Simulation summary

compound & symmetry & system & method & calculated band gap [eV] & measured \\
\hline
NaYO2 & P63/mmc & +2% uniaxial strain along [11-20] & hybrid DFT (HSE06) & 5.36 & - \\
α-quartz silicon(IV) oxide & - & - & M06-HF & 14.47 & band gap 9.0 eV (quartz, approximate) \\
NbZn2Al3 & P4/mmm & - & hybrid DFT (HSE06) & 0.00 & - \\
tetragonal InRu$_{3}$V$_{2}$ & P4/mmm, No. 123 & - & DFT (r2SCAN) & 0.00 & - \\
tetragonal CaLiN & P4$_{2}$/mmc, No. 131 & - & HLE17 & 1.64 & - \\
In2GaAlSb4 & Pmm2 & - & GW (G0W0 from HSE06) & 0.89 & - \\
tetragonal GeO$_{8}$SiZr$_{2}$ & I-4m2, No. 119 & ε$_{biax}$ = +2% in the (110) plane, all other strains zero & r2SCANh & 5.88 & - \\
orthorhombic CsCuS & Cmcm, No. 63 & - & r2SCAN+D3(BJ) & 1.81 & - \\